{"formula": "Ca₃CrN₃", "sg": "Cmcm", "case": "(001) facet, 12.5 Å film", "xc": "r2SCAN", "computed bandgap energy [eV]": 0.3}
{"formula": "Sr₂PtAl", "sg": "R3m", "case": "(112̄0) facet, 6.5 Å film", "xc": "PBEsol", "workfunction [eV]": 2.9}
{"formula": "ScAl₂B₆", "sg": "P6/mmm", "case": "neutral boron vacancy, 54-atom cell, from the pure elements", "xc": "PET-OMat-S (machine-learned potential)", "formation energy [eV]": 2.3}
{"formula": "Cu3Si", "sg": "Pm-3m", "case": "(111) surface, 6.2 Å film", "xc": "PBEsol", "density of electronic states g(E) within roughly 0.2 eV on either side of the Fermi level [states/eV per atom]": 0.386}